Task: estimate the PBE result for ZrZn$_{3}$Cs$_{2}$F$_{12}$ [R$\bar{3}$m] (+3.6% biaxial strain in the (0001) plane, other dimensions held).
Answer: energy relative to the unstrained structure 14.43 meV atom⁻¹ and direction-averaged in-plane stress σ$_{ip}$ (positive for tension) 3.343 GPa

In experiments on unstrained LiCl (Fm-3m), the band gap is 9.33 eV.
Task: estimate the GW (G₀W₀@PBE) result for rock-salt lithium chloride [Fm$\bar{3}$m] (+0.8% biaxial strain in the (110) plane).
Answer: calculated band gap 9.08 eV

Task: estimate the LDA result for Mn2SeTe [P-6m2] (-1% biaxial strain in the (11-20) plane).
Answer: magnetization M 0.00 μB per atom

Task: estimate the LDA result for TiSnPb$_{2}$O$_{6}$ [P4mm] (started as Cm).
Answer: relative energy vs. the P4mm polymorph 0.00 meV atom⁻¹

Q: What does SevenNet-l3i5 (machine-learned potential) give for MnTiLa$_{2}$S$_{6}$ [Fm$\bar{3}$m] (remark: without LO-TO splitting)?
A: The ω$_{max}$(Γ) is 484 cm-1.

Task: estimate the PW91 result for Fe2Co4GePb [P4/mmm].
Answer: magnetization M 1.17 μB per atom

Task: estimate the r²SCAN+rVV10 result for Pd3Bi2AlCl2 [I-4m2].
Answer: atomic volume 21.8 Å³ per atom

As measured, ZnS (P63mc) has a band gap of 3.85 eV (4H).
Q: What does WC give for 4H-zinc sulfide?
A: The calculated band gap is 2.09 eV.

Q: What does r²SCAN+D3(BJ) give for TiVCSi [R3m]?
A: The density of states within about 0.2 eV of the Fermi energy is 0.793 states/eV per atom and the ⟨v$_{F}$⟩ is 2.890 10⁵ m/s.

Q: What does PET-OMat-S (machine-learned potential) give for Bi$_{3}$Tl$_{2}$LiSe$_{6}$ [C2/m] (+0.75% biaxial strain in the (010) plane)?
A: The energy relative to the unstrained structure is 0.637 meV atom⁻¹ and the direction-averaged in-plane stress σ$_{ip}$ (positive for tension) is 0.460 GPa.

Q: What does PBE give for ReMoW$_{2}$Te$_{8}$ [Pm] (-0.8% biaxial strain in the (001) plane)?
A: The calculated band gap is 0.00 eV.

Task: estimate the HSE06@PBE result for ordered Zn$_{0.5}$Cd$_{0.5}$Te [P3m1] (-2.25% uniaxial strain along [11-20]).
Answer: calculated direct gap E$_{g}$,dir 1.253 eV